DFT results

a vacant O site near the interface of SiO2 on both polar faces of GaN (interface 2, GaN (000-1) (N face)/amorphous SiO2, d = 5.9 Å into the SiO2, site bonded to 2 Si atoms) was studied in HISS (remark: one site in one model; a metastable level in HSE06; includes a wider rearrangement of the stack; not converged with the cell's size; the same calculation in HSE06 missed its lab check), where its +2/+1 CTL relative to the GaN VBM equals 3.06 eV and its +1/0 CTL relative to the GaN VBM equals 2.24 eV. an O vacancy near the interface of Al2O3 on GaN(0001) (1.1 Å into the amorphous Al2O3 from interface 2, the N face, (000-1), of GaN against Al2O3, at a site bonded to 3 Al) was studied in DFT-HSE06 (remark: one site in one model; one charge is only metastable; the glass itself may hold the carrier; the defect moves or rebonds away from this site; this method missed its lab check), where its 0/-1 CTL relative to the GaN VBM equals 3.77 eV, its trap depth below the GaN conduction band edge, 0/-1 transition equals -0.56 eV, its thermodynamic charge-state transition energy (0/-1) measured from the valence band top of amorphous Al2O3 equals 5.10 eV and its E_CBM(a-Al2O3) − ε(0/-1) equals 0.34 eV.